compound & symmetry & functional & r2SCAN+SOC band gap [eV] \\
\hline
Ca2BiO6As & No. 36 & r2SCAN with spin-orbit coupling & 3.45 \\